Simulation summary

When a free-standing 2D crystal of ordered PbS0.5Se0.5 (biaxial in-plane strain ε = +2%) is calculated with vdW-DF-cx (remark: doubtful), the electron affinity is 3.17 eV.
We ran HSE on a free-standing 2D crystal of GaSe and found that its electron affinity is 3.66 eV.